First-principles data

When a sheet of CrOBr is calculated with optB86b-vdW, the hole eff. mass (directional harmonic avg.) is 0.599 mₑ and the largest single-site spin moment (m_max) is 2.829 μB.
We ran GFN1-xTB (tight binding) on B2NAs (P-6m2) (remark: doubtful: it relaxed to a cell whose proportions differ from the given one's by over 8%) and found that its atomic volume is 12 Å^3/atom.
When Ga2Al2GeO8 (Cm) (-0.8% biaxial strain in the (001) plane) is calculated with PBE, the atomic volume is 11 Å^3/atom.
We ran PBE on a sheet of PtZrTiS6 (on the lattice of HfZrTiS6) and found that its electron affinity χ is 5.3 eV.
When cubic GeTe is calculated with LDA, the theoretical VBM–CBM gap is 0.2 eV. Measurements on GeTe (amorphous) find an optical gap of 0.7 eV (298 K, Tauc extrapolation, optical absorption).
When Al2CS (P3m1) is calculated with PBE, the electron band mass is 0.39 mₑ.
We ran GW (G0W0 from PBE) on SnWO5 (Pm) (at 20 GPa) and found that its theoretical minimum vertical band gap is 2.493 eV.
When ordered NiGe0.5Si0.5 (Pmc2_1) is calculated with PBEsol, the theoretical VBM–CBM gap is 0.0 eV.
We ran SevenNet-0 (machine-learned potential) on ordered BiGa0.5In0.5S3 (P-6m2) (-1.5% uniaxial strain along [0001]) and found that its energy difference ΔE with respect to the unstrained lattice is 0.880 meV per atom and its uniaxial stress (+ tensile, − compressive) is -0.735 GPa.
We ran PBEsol on Ag2CuSn (Pmn2_1) (at 8 GPa) and found that its unit cell dimension a is 4.529 Å, its b-axis lattice constant is 4.885 Å, its length of lattice vector c is 5.700 Å, its crystallographic density Dx is 10.48 g/cc, its average nearest-neighbor distance is 2.756 Å and its shortest Cu–neighbor distance in the first coordination shell is 2.773 Å.
We ran PET-MAD-S 1.6 (machine-learned potential) on YAlN2 (R-3m) and found that its lowest zone-center optical phonon frequency (negative if imaginary) is 176.4 cm⁻¹.
When Pt3IrAl4 (R3) is calculated with PBEsol, the unit cell dimension a is 6.883 Å, the length of lattice vector c is 8.376 Å, the crystallographic density Dx is 12.83 g/cc, the average nearest-neighbor distance is 2.565 Å, the shortest Pt–neighbor distance in the first coordination shell is 2.575 Å and the d_max from Pt to its first coordination shell is 3.026 Å.
We ran r2SCAN+rVV10 on h-BN (+3% uniaxial strain along [0001]) (remark: doubtful) and found that its hole eff. mass (directional harmonic avg.) is 1.070 mₑ.
We ran PET-OMat-S (machine-learned potential) on MoRu (Pm-3m) and found that its atomic volume is 15 Å^3/atom.
We ran PET-OMat-S (machine-learned potential) on Ru3Ir2Co (C2/m) (-0.5% biaxial strain in the (100) plane) and found that its energy difference ΔE with respect to the unstrained lattice is 1.227 meV per atom and its mean in-plane normal stress in the tension-positive convention is -2.969 GPa.
We ran r2SCAN on Pb3ZrTi2O9 (Cmmm) and found that its hole eff. mass (directional harmonic avg.) is 0.496 mₑ.